Calculated properties

BaMg2Zn2Ge2 (11-20) surface in R-3m, film thickness 4.5 Å / r²SCAN / E_surf 0.57 J/m2
Ta3MnRu2 (110) surface in P4/mmm, film thickness 4.3 Å / r²SCAN+rVV10 / E_surf 2.85 J/m2
B2 ScAu (110) surface, film thickness 19.0 Å / PET-MAD-S 1.6 (machine-learned potential) / E_surf 1.25 J/m2
KLiS (100) surface in P4/nmm, film thickness 17.1 Å / r²SCAN+rVV10 (remark: doubtful: it includes the strain energy of another functional's geometry) / E_surf 0.57 J/m2
BaNiGa3 in I4mm, (100) surface, 11.0 Å film / HSE (remark: doubtful: it includes the strain energy of another functional's geometry) / E_surf 0.80 J/m2
La3Ni3Ge2 (110) surface in Cmcm, film thickness 7.8 Å / r²SCAN / E_surf 1.12 J/m2
NiBi2 (001) surface in Pa-3, film thickness 9.7 Å / GGA-PBEsol / E_surf 0.41 J/m2
Mg3RhAg2 (110) surface in P4/mmm, film thickness 11.2 Å / PET-MAD-S 1.6 (machine-learned potential) / E_surf 1.23 J/m2
Hg3STe2 (100) surface in Imm2, film thickness 8.9 Å / GGA-PBEsol / E_surf 0.16 J/m2
Ag3CuIn (100) surface in Pnma, film thickness 3.5 Å / r²SCAN / E_surf 1.04 J/m2
Ca2MgPAs in Cmc21, (010) surface, 7.9 Å film / HSE / E_surf 0.91 J/m2
ScHfCo2 (110) surface in P4/mmm, film thickness 8.8 Å / MS1 (remark: doubtful: it includes the strain energy of another functional's geometry) / E_surf 2.08 J/m2
BaCoAuP (100) surface in P4/nmm, film thickness 3.8 Å / GGA-PBEsol / E_surf 1.01 J/m2
Ti4In in Immm, (010) surface, 3.9 Å film / DFT-LDA (remark: doubtful: it includes the strain energy of another functional's geometry) / E_surf 2.01 J/m2
NbWMo3 in I4mm, (100) surface, 7.9 Å film / PET-MAD-S 1.6 (machine-learned potential) / E_surf 3.41 J/m2
LaYBi2 in R-3m, (11-20) surface, 9.1 Å film / r²SCAN+SOC / E_surf 0.95 J/m2